First-principles data

Formula	Symmetry	System	Functional	Remark	Result
PbS5Sr4	I4/mmm, #139	oxygen-for-sulfur substitution (next to 6 Sr), 1 of 25 replaced	r2SCAN+rVV10	-	substitutional energy 0.01 eV
Ag5Sc6Sn (001) surface	Immm, #71	film thickness 14.4 Å	PBEsol	-	γ_surf 1.29 J m-2
Bi2NiTi4	I4/mcm, #140	-	HSE06	doubtful: it includes the strain energy of another functional's geometry	formation energy -0.30 eV atom⁻¹
BiInS4Zn	Imma, #74	neutral vacancy on the zinc sublattice, 28-atom supercell, referenced to the pure elements	PBEsol	-	defect formation enthalpy ΔHf 2.58 eV
BCuSc (100) surface	Cmcm, #63	film thickness 6.8 Å	r2SCAN+D3(BJ)-ATM	-	workfunction 4.03 eV
AlTi2	P6_3/mmc, #194	neutral titanium antisite on the aluminum site, supercell of 36 atoms	r2SCAN	-	mean density of states in a window of roughly ±0.4 eV centred on EF 0.987 states/eV per atom
Co3GeMn2	P-3m1, #164	aluminum-for-germanium substitution, 1 of 6 replaced	PBEsol	-	mean density of states in a window of roughly ±0.4 eV centred on EF 0.536 states/eV per atom; spin polarization P close to the Fermi level 79.39 %; total spin moment per cell 53 μ_B; max. atomic spin moment ms 2.857 μ_B
AcBi2Li2Rb	P-3m1, #164	-	HSE06	-	average volume per atom 33.5 A^3/atom
SnSi2	P2/m	neutral Si vacancy (site 4 of 4), 24-atom cell, Si-rich	r2SCAN+rVV10	doubtful: it includes the strain energy of another functional's geometry	defect formation enthalpy ΔHf 1.48 eV
ordered In0.25Al0.75As0.75Sb0.25 (11-20) surface	P3m1, #156	film thickness 10.4 Å	PBEsol	-	electron affinity (EA) 4.00 eV
MgSn4ZnO6	-	neutral Zn-on-Sn antisite (site 2 of 4) in a sheet, 36-atom cell	HSE03	-	calculated largest Eg near the Fermi energy 2.977 eV; calculated energy gap between occupied and unoccupied states 2.977 eV
LiCdBO3 (lithium cadmium borate)	P-1, #2	(001) face, film thickness 16.5 Å	PBEsol	-	electron affinity (EA) 3.40 eV